DFT results

Formula, System, Theory, Remark, ¹¹B Fermi contact term A_iso [MHz], Axial part b of the boron-11 hyperfine tensor (where A∥ = a + 2b) [MHz]
c-boron nitride, "sulfur at the nitrogen position adjacent to carbon at the boron position, charge +1, spin 1/2, about C3v symmetry, nucleus: B with 4 N at 1.55 to 1.61 Å, 2.6 Å from the atom with the most spin, mean of 6 alike", HSE06, in a test radical the isotropic part was over 25% off the all-electron value, 3.15, 1.05